Simulation summary

According to an optimally tuned hybrid with spin-orbit coupling, Be3MgPo2Te2 (Pmm2, No. 25) has a calculated bandgap of 2.14 eV.
According to DFT-r2SCAN, CdIr5NiMgB2 (P2/m, No. 10) has a calculated bandgap of 0.00 eV.
At the r2SCAN with independent particles and HSE06's gap, where absorption reaches 1 per μm level, SnO5S (Pnma, No. 62) (gap: HSE06, wavelength: 589, thickness: 500) (remark: 0.52 eV above the gap) shows an optical absorption edge taken at α = 1 μm⁻¹ of 4.95 eV.
According to DFT-r2SCAN, Hf2Sc2KN5 (R-3m, No. 166) has a calculated E_g^dir of 2.14 eV.
At the r2SCANh level, Lu3TaO7 (C2221) (no spin) shows a mean atomic volume of 12.7 Å³ per atom.
According to HSE06, as a correction to r2SCAN, ScRbO2(0001) surface (P6_3/mmc, No. 194) has a HSE06 ionisation potential (IP) for the lowest-energy facet of 1.81 eV and a HSE06 electron affinity of -3.28 eV.
According to DFT-r2SCAN, W4Y5LaSb2O24 (P2, No. 3) has a magnetic moment per atom of 0.00 μ_B/atom.
At the r2SCAN+rVV10 level, In10MgSe10S6 (P2/m, No. 10) shows a magnetic moment per atom of 0.00 μ_B/atom.